Computed values

α-V2O5 (space group Pmmn), Al substituting for V, 1 in 8 | DFT (r2SCAN) | total magnetic moment per cell: 2 μ_B | maximum local spin moment: 1.422 μ_B
Al2Te3 (space group Cc, no. 9), (010) face, film thickness 19.0 Å | hybrid DFT (HSE06) | electron affinity (EA): 3.80 eV
Ta3W2C5 (space group Immm), (010) surface, 6.6 Å film | DFT (r2SCAN) | mean nearest-neighbour distance: 2.126 Å | film thickness measured between the outermost atomic centers: 4.611 Å | min. internuclear distance: 1.995 Å
delta-Cr, substitutional Lu (Lu(Cr)) (14-fold site), dopant: Lu, 12.5% | DFT (r2SCAN) (remark: doubtful) | change in cell volume per atom: 11.77 %